Simulation summary

Crystal	Functional	Remark	Migration energy of the substitutional germanium–gold vacancy complex [eV]
Ge lattice diffusion in face-centred cubic Au	PBEsol	the same calculation in r2SCAN missed its lab check	0.53